DFT results

At the MS-PBEl level, the AlHf₈(001) surface [I4/mmm, no. 139] (4.3 Å thin film) shows a work function φ of 3.66 eV.
According to DFT (r2SCAN), Mo substituting for Sn in L12 SnPt₃ (on 1 of 8 sublattice sites) has an a of 4.017 Å, a ⟨dNN⟩ (dopant site, 12-fold coordination) of 2.791 Å and an atomic volume change ΔΩ/Ω0 of -0.618 %.
According to DFT (r2SCAN), Cd substituting for Cr in Na3CrH6 [R-3] (1 in 7) has an a of 5.476 Å, a lattice constant c of 13.21 Å, a ⟨dNN⟩ (dopant site, 6-fold coordination) of 1.909 Å and an atomic volume change ΔΩ/Ω0 of 2.055 %.
At the BEEF-vdW level, Ga₄Zn₂Ag₅ [C2/m, no. 12] shows a near-Fermi-level density of states (DOS, window half-width ≈ 0.4 eV) of 0.294 states/eV per atom.
According to hybrid DFT (HSE06), the CuYP(11-20) surface [P-6m2, no. 187] (9.7 Å thin film) has a near-Fermi-level density of states (DOS, window half-width ≈ 0.2 eV) of 0.487 states/eV per atom.
According to EV93, a 2D sheet of ZnSr₂O₂I₂ [I4/mmm, no. 139] (2-layer slab) has a calculated bandgap energy of 1.78 eV.
According to DFT-PBEsol, the CuGe₃As₄(110) surface [Pmn2₁, no. 31] (10.4 Å thin film) has an ionisation energy of 4.67 eV.
At the r2SCAN+SOC level, neutral interstitial H in Bi₂AuZr₆ [P31m, no. 157] (27-atom supercell, elemental reference states) (remark: doubtful: it includes the strain energy of another functional's geometry) shows a defect formation energy of -0.60 eV.
According to DFT-PBEsol, Rb2TeO2F4 [I4/m] has a calculated minimum direct band gap of 3.307 eV.
At the rev-vdW-DF2 level, a film with its surfaces parallel to the (100) planes of AlPdMg₄ (roughly 10 Å in thickness, outermost Mg sites occupied by Ag) shows a calculated bandgap energy of 0.00 eV.
According to PET-OMat-S (machine-learned potential), the SnNi₈As₂(100) surface [P-1, no. 2] (4.1 Å thin film) has a surface energy of 1.31 J m⁻².
At the hybrid DFT (HSE06) level, Lu substituting for Y in YRhSb [F-43m] (1 in 8) shows a near-Fermi-level density of states (DOS, window half-width ≈ 0.4 eV) of 0.693 states/eV per atom.